r2SCAN meta-GGA gives the O interstitial near the amorphous Al2O3/bixbyite In2O3(001) interface (0.4 Å into the amorphous Al2O3 from interface 2, bonded to 2 Al + 1 In at charge +2, bonded to 4 Al at charge -2) (remark: one site in one model; one charge is only metastable; the defect moves or rebonds away from this site; its depth differs with its charge; the same calculation in HSE06 missed its lab check) a transition level above valence band of bixbyite In2O3 (-1/-2) of 1.73 eV.